1. VCrFeSi (F-43m), (110) surface, 4.0 Å film: r2SCAN (remark: doubtful) density of states within about 0.2 eV of the Fermi level 0.335 states/eV per atom, spin polarisation near the Fermi level 35.98 %, largest spin moment on one atom 3.089 μB
2. YCuBi2 (P4/nmm), (100) surface, 9.0 Å film: PBEsol work function 3.9 eV
3. YScAu2Ga2, (11-20) film, about 9 Å thick, with Hg for the outermost Au: BEEF-vdW density of states within about 0.2 eV of the Fermi level 0.768 states/eV per atom
4. intermetallic Ca4MgAg (No. 123), neutral Ca_i center, 24-atom host supercell: r2SCAN largest shift of a host atom 1.070 Å
5. Mo3SnS4Se4 (P3m1), As substituting for S (site 2 of 4), 1 in 12: HSEsol density of states within about 0.4 eV of the Fermi level 0.142 states/eV per atom
6. SrCaNI (11-20) (No. 166), 7.7 Å thick film: HSE06 surface energy 0.5 J/m²
7. MgLaPd2 (R-3m): r2SCAN lattice constant a 4.535 Å, lattice constant c 14.67 Å
8. Li5ReN4 (Pmmn), (010) surface, 13.4 Å film: r2SCAN electron affinity 1.4 eV
9. Ga2Al4N3P3 (Cm), Si substituting for Ga (4-fold site), 1 in 4: vdW-DF2 (remark: doubtful: it includes the strain energy of another functional's geometry) substitution energy 0.6 eV
10. CrPt6In (P4/mmm), Mn substituting for Cr, 1 in 4: MACE-MPA-0 (machine-learned potential) substitution energy -0.5 eV
11. CuBS2 (No. 122), Te_B center, 1 out of 8: HSE06 (remark: doubtful: it includes the strain energy of another functional's geometry) substitution energy 4.5 eV
12. Sn2InSbTe5 (P21): r²SCAN+rVV10 formation energy -0.2 eV per atom
13. Ga2AlAs3 (P3m1), neutral Ga vacancy (site 1 of 4), 36-atom cell, from the pure elements: r2SCAN (remark: doubtful) formation energy 3.7 eV
14. Hf3MoC3N (No. 38): vdW-DF-cx density of states within about 0.4 eV of the Fermi level 0.327 states/eV per atom
15. intermetallic Sc2Ir3Ga (10-10) (No. 164), 7.6 Å thick film: PBEsol work function 4.1 eV
16. B2 RuAl (No. 221), Lu_Ru center, 1 out of 16: OFR2 density of states within about 0.4 eV of the Fermi level 0.749 states/eV per atom
17. B2 LaIn, neutral La_In center, 32-atom simulation cell, In-rich chemical potentials: vdW-DF-cx (remark: doubtful: it includes the strain energy of another functional's geometry) formation energy 2.4 eV
18. HPbSeBr (C2/m), S substituting for Br, 1 in 6: SevenNet-l3i5 (machine-learned potential) (remark: doubtful: it includes the strain energy of another functional's geometry) substitution energy 1.0 eV
19. intermetallic Y2Rh2Zn (010) (No. 71), 11.6 Å thick film: r²SCAN+D3(BJ) work function 3.4 eV
20. intermetallic V2Mo13 (No. 2): BLYP calculated band gap 0.0 eV
21. Cd2OS (No. 156), neutral v_Cd center (next to 3 O and 1 S), 36-atom host supercell, chemical potentials taken from the elemental phases: r2SCAN formation energy 3.9 eV
22. CuAl7 (P4/mmm): HSE06 density of states within about 0.4 eV of the Fermi level 0.312 states/eV per atom
23. intermetallic CoPd6Zn (No. 123), neutral v_Zn center, 32-atom host supercell: HSE06 (remark: doubtful) net spin moment of the cell 17.31 μB
24. intermetallic Ni4Cu3Al7 (No. 38): r²SCAN+rVV10 formation energy -0.5 eV per atom
25. intermetallic FeRhCoGa (110) (No. 216), 8.2 Å thick film: r2SCAN magnetic moment 1.3 μB per atom
26. ScPd6Pb2 (P-62m): HISS density of states within about 0.4 eV of the Fermi level 0.205 states/eV per atom
27. bismuth nitride BiN9 (No. 2), neutral v_Bi center, 40-atom host supercell: TASK calculated widest gap near the Fermi level 2.793 eV, calculated gap between filled and empty levels 0.098 eV
28. titanium rhodium tin germanide Ti3Rh6SnGe2 (No. 71): r2SCAN density of states within about 0.4 eV of the Fermi level 0.488 states/eV per atom, shear modulus (Hill average) 75.68 GPa, Young's modulus (Hill average) 203.0 GPa, energy of mixing from TiRh2Sn and TiRh2Ge in the I4/mmm structure 4.957 meV/atom, Poisson's ratio (Hill average) 0.341, longitudinal speed of sound in a polycrystal 5.680 km/s
29. LuBiO4 (P21/c), (001) surface, 7.6 Å film: PBEsol electron affinity 5.9 eV
30. ZnAl2SnN4 (Pm), In substituting for Sn, 1 in 4: PBEsol (remark: doubtful) net spin moment of the cell 0.348 μB, largest spin moment on one atom 0.079 μB
31. Sn, (110)-oriented film, around 8 Å in thickness: HSE06 density of states within about 0.2 eV of the Fermi level 0.447 states/eV per atom
32. Sc2FeAg (P4/mmm): LDA elastic Debye temperature 338.0 K